formula & space group & method & result \\
\hline
Ge2As2Te5 & P-3m1 & r²SCAN+rVV10 & elastic constant (C11) 103 GPa; elastic constant (C12) 21.4 GPa; elastic constant (C13) 23.4 GPa; elastic constant (C33) 42.9 GPa; elastic constant (C44) 31.0 GPa; elastic constant (C14) -14.2 GPa \\
Au8Cu2Mg & C2/m, no. 12 & r2SCAN meta-GGA & elastic constant (C11) 183 GPa; elastic constant (C12) 133 GPa; elastic constant (C13) 107 GPa; elastic constant (C22) 179 GPa; elastic constant (C23) 124 GPa; elastic constant (C33) 197 GPa \\
IrTi2Te6 & C2/m, no. 12 & r²SCAN+rVV10 & elastic constant (C44) 18.8 GPa; elastic constant (C55) 21.5 GPa; elastic constant (C66) 15.2 GPa; elastic constant (C15) 5.8 GPa; elastic constant (C25) 0.6 GPa; elastic constant (C35) 16.6 GPa \\
Mg6InSn2 & Immm & r2SCAN meta-GGA & elastic constant (C11) 70.3 GPa; elastic constant (C12) 38.8 GPa; elastic constant (C13) 28.4 GPa; elastic constant (C22) 64.1 GPa; elastic constant (C23) 30.3 GPa; elastic constant (C33) 88.0 GPa \\
Ag3BaAs2 & C2/m, no. 12 & r2SCAN meta-GGA & elastic constant (C44) 24.3 GPa; elastic constant (C55) 32.4 GPa; elastic constant (C66) 22.5 GPa; elastic constant (C15) -12.6 GPa; elastic constant (C25) 2.1 GPa; elastic constant (C35) 1.4 GPa \\
Ni4Sc3Ge4 & Immm, no. 71 & r2SCAN meta-GGA & elastic constant (C11) 246 GPa; elastic constant (C12) 87.8 GPa; elastic constant (C13) 80.3 GPa; elastic constant (C22) 264 GPa; elastic constant (C23) 68.4 GPa; elastic constant (C33) 274 GPa \\
C16H6F10N2 & P-1, no. 2 & r²SCAN+rVV10 & elastic constant (C45) 0.1 GPa; elastic constant (C46) -5.2 GPa; elastic constant (C56) 1.0 GPa \\
Na2VSO4F3 & P-1, no. 2 & r²SCAN+U & elastic constant (C11) 94.8 GPa; elastic constant (C12) 34.4 GPa; elastic constant (C13) 33.8 GPa; elastic constant (C22) 92.2 GPa; elastic constant (C23) 37.8 GPa; elastic constant (C33) 80.5 GPa \\